Computed values

180° DW on (010) in o-Zr₀.₈₇₅Ti₀.₁₂₅O₂ (Pca21), tetragonal pattern in antiphase across the wall, in-register polar layers, local Pbca (space group 61) arrangement, 168-site random-alloy model, one configuration only; r2SCAN on r2SCAN+rVV10 geometries (remark: not checked against measurements); domain-wall energy 12 mJ/m²; mean domain-wall migration barrier for a flat wall moving one step, oxygen crossing the cation plane 183 mJ/m²
180° DW on (010) in o-HfO₂ (Pca21), tetragonal pattern unchanged across the wall, polar layers lined up, nonpolar axes a and b strained by 0% and +1.5%, respectively; r²SCAN (remark: not checked against measurements); domain-wall energy 348.4 mJ/m²; wall-migration barrier for the entire wall advancing one step, each O staying in its own cation tetrahedron 86.8 mJ/m²; change of P across the DW, with O remaining inside its cation tetrahedron 99.7 μC/cm²
180° DW on (010) in o-Hf₀.₈₃₃Y₀.₀₈₃Nb₀.₀₈₃O₂ (Pca21), tetragonal distortion pattern preserved across the wall, polar layers aligned, single random configuration of 216 sites; PBEsol on r2SCAN+rVV10 geometries (remark: not checked against measurements; a lower form on the path isn't counted); domain-wall energy 339 mJ/m²
the 180° domain wall on (10-10) in wurtzite CuI, the zigzag inversion boundary IDB*, at +3% biaxial strain across the polar axis; r²SCAN (remark: not checked against measurements; the functionals may have ended in unlike forms of the wall); domain-wall energy 47.7 mJ/m²
the 180° domain wall on (010) in polar orthorhombic (Pca21) ZrO2, with the tetragonal pattern reversed and the polar layers in register, which is locally Pbca, strained across the polar axis by +3% along a and 0% along b; HSE06 on r2SCAN+rVV10 geometries (remark: not checked against measurements); domain-wall energy 54 mJ/m²
180° DW on (010) in o-Zr₀.₉₂₉Ti₀.₀₇₁O₂ (Pca21), tetragonal pattern in antiphase across the wall, in-register polar layers, local Pbca (space group 61) arrangement, 168-site random-alloy model, one configuration only; r2SCAN on r2SCAN+rVV10 geometries (remark: not checked against measurements); domain-wall energy -1 mJ/m²